First-principles data

a-HfO2 slab with 6.7 surface OH per nm², reaction [C2H3O2]* + Hf(NO3)4 → NO3* + [C2H3O2]Hf(NO3)3* at a full inhibitor layer of acetic acid (bound by AcOH + OH* → C2H3O2* + H2O; 6.7 per nm²), less one molecule per cell,, 1.19 nm² surface unit cell, gas-phase pressure of 10 Pa / transition-state theory on r2SCAN+rVV10 (remark: not checked against measurements; from a constrained structure, not a true saddle; one patch of a glass that a learned potential made; the product can fall back, so it assumes a further step that takes 1 s; with estimated vibrations) / log10 of net reaction events per site per second at 150 °C, disregarding competing reactions -10.5 / log10 of net reaction events per site per second at 250 °C, disregarding competing reactions -9.9 / log10 of net reaction events per site per second at 350 °C, disregarding competing reactions -10.9
bare (100) face of TiN, reaction RuCpEt(CO)2 → Ru(C5H5)Et(CO)* + CO* (RuCpEt(CO)2 = dicarbonyl(cyclopentadienyl)(ethyl)ruthenium) at a full inhibitor layer of aniline (bound by aniline → C6H6N* + ½ H2; 4.5 per nm²), 1.78 nm² surface unit cell, gas-phase pressure of 10 Pa / transition-state theory on optB88-vdW//r2SCAN+rVV10 (remark: not checked against measurements; from a constrained structure, not a true saddle; the final products' energy is unknown; with estimated vibrations) / log10 of net reaction events per site per second at 150 °C, disregarding competing reactions -40.8 / log10 of net reaction events per site per second at 250 °C, disregarding competing reactions -33.4 / log10 of net reaction events per site per second at 350 °C, disregarding competing reactions -28.3
methylated amorphous SiO2 with 2.8 Si-CH3/nm² and 1.4 OH/nm² (model of SiOCH), reaction O-[C3H9Si]* + Ir(MeCp)(chd) → O-Ir(chd)* + [C3H9Si]MeCp (Ir(MeCp)(chd) = (1,3-cyclohexadiene)(methylcyclopentadienyl)iridium) at a full inhibitor layer of (dimethylamino)trimethylsilane (bound by SiMe3(NMe2) + H* → SiC3H9* + C2H7N; 0.7 per nm²), surface cell area 1.45 nm² / ωB97M-V//r2SCAN+rVV10 (remark: not checked against measurements; one patch of a glass that a learned potential made; the slab may have a lower form) / energy of the adsorbed products relative to the separated reactants 2.54 eV / ΔE_rxn (separated reactants → separated products) 2.86 eV
clean W(110) surface, reaction C8H20NSi* → CH2* + C7H18NSi* at a full inhibitor layer of butyl(dimethylamino)dimethylsilane (bound by SiMe2(nBu)(NMe2) → SiC8H20N* + ½ H2; 2.0 per nm²), surface cell area 1.48 nm² / transition-state theory on r2SCAN+rVV10 (remark: this method missed its lab check on layers' densities and losses; the products may lie far above their lowest places; with estimated vibrations) / log10 of the rate constant of the reverse reaction in s⁻¹ at 250 °C 2.8